TaRu4CN4 in P3m1 by mBEEF -> electronic DOS in a window of about ±0.2 eV centered on the Fermi energy 0.758 states/eV per atom